{"formula": "bare Ir(111)", "case": "surface Ir atom (bonded to H and 9 Ir, and to Si of the adsorbate; 0.2 Å above the adsorbate-free surface's top heavy atom; one of 3 alike) beside reacted SiH3Cl (split into ClSi (on Ir) and 3 × H (on Ir)), coverage 0.98 per nm²", "xc": "r2SCAN ΔSCF on r2SCAN+rVV10 geometries", "remark": "its lab check passed, but had no case like this; other products may be lower", "BE(Ir 4f7/2) relative to the Fermi edge with single-line experimental calibration [eV]": 60.78, "Ir 4f7/2 core-level shift with respect to the substrate line [eV]": -0.03, "Ir 4f7/2 XPS shift due to initial-state effects, measured from the substrate's own peak [eV]": -0.31, "final-state contribution to the Ir 4f7/2 core-level shift relative to the substrate peak [eV]": 0.28}